Calculated properties

We ran r2SCAN+rVV10 with independent particles and HSE06's gap on MnAl$_{2}$Sb$_{2}$Te (P3m1, #156) (gap: HSE06, wavelength: 248, thickness: 500) and found that its absorption coefficient at 248 nm is 134.25 per μm, its photovoltaic efficiency limit for an absorber thickness of 500 nm is 17.5 % and its high-frequency dielectric constant ε$_{∞}$ in the independent-particle approximation is 8.70.